Calculated properties

Crystal, Space group, System, Functional, Remark, Result
trigonal GeSi7C7Sn, P3m1, "In substitutional on Si (InSi) (site 4 of 7), 1-in-21 replacement", r²SCAN+D3(BJ), -, density of states within about 0.4 eV of the Fermi energy 0.062 states/eV per atom
C15 Fe2Yb, -, "neutral H in an interstitial position (H_i), 24-site supercell", PBEsol, doubtful, density of states within about 0.4 eV of the Fermi energy 3.498 states/eV per atom
monoclinic Ag5Zr, C2/m, "Au substitutional on Ag (AuAg) (next to 12 Ag), 1-in-30 replacement", HSE06, -, density of states within about 0.4 eV of the Fermi energy 0.377 states/eV per atom
tetragonal GaInCu2Te4, I-42m, "Al substitutional on In (AlIn), 1-in-4 replacement", SCAN, doubtful: it includes the strain energy of another functional's geometry, substitution energy E_sub -0.21 eV
hexagonal Cu5Sc, P6/mmm, "Zn substitutional on Cu (ZnCu) (6-fold site), 1-in-30 replacement", HSE06, -, substitution energy E_sub -0.20 eV
TaW3S7Se, Pm, "P substituting for S (site 5 of 7), 1 in 28", HSE06+D3(BJ), -, density of states within about 0.4 eV of the Fermi energy 0.180 states/eV per atom
Rb2NaMnH6, P-3m1, "neutral Rb vacancy, 60-atom cell", TASK, "doubtful: differences from other cells or methods may come from unequal k-meshes, smearings or other settings", largest local spin magnetic moment μ_spin 3.725 Bohr magnetons
tetragonal Pd6NbMg, P4/mmm, "neutral Pd vacancy (VPd) (next to 4 Mg and 8 Pd), 32-atom supercell, elemental reference states", PBEsol, -, defect formation enthalpy ΔH_f 1.81 eV
orthorhombic Au4K4SeS7, Imm2, -, SCAN, doubtful: it includes the strain energy of another functional's geometry, enthalpy of mixing ΔH_mix from the P4/mbm end members KAuSe2 and KAuS2 2.538 meV atom⁻¹
Sn4PtS3Se7, Cm, "sheet, 2 layers", rVV10, -, conduction-band effective mass 0.67 m_e
HfRuNiSi2, I-4m2, "neutral Ni-on-Hf antisite, 25-atom cell", r²SCAN, -, average outward relaxation of the first-neighbor shell around the defect 0.006 angstrom; maximum atomic displacement in the host lattice 0.089 angstrom
hexagonal GaIn2Mg6, P-62m, "neutral Ga self-interstitial (Ga_i), 27-atom supercell, elemental reference states", r²SCAN, doubtful, defect formation enthalpy ΔH_f 1.56 eV
monoclinic ZnMg3O4, C2/m, -, HSE06, -, calculated largest eigenvalue gap in the neighborhood of the Fermi level 4.175 eV; calculated gap between the highest occupied and lowest unoccupied levels 4.175 eV
MgZn2Se2Te, P3m1, -, HSE06, -, calculated largest eigenvalue gap in the neighborhood of the Fermi level 1.396 eV; calculated gap between the highest occupied and lowest unoccupied levels 1.396 eV
(101)-oriented tetragonal Zn4Sc5Mg surface, P4/mmm, 9.7-Å-thick slab, r²SCAN+D3(BJ)-ATM, -, workfunction 3.66 eV
triclinic FrBrCl3, P1, -, r²SCAN0, -, calculated largest eigenvalue gap in the neighborhood of the Fermi level 4.620 eV; calculated gap between the highest occupied and lowest unoccupied levels 4.620 eV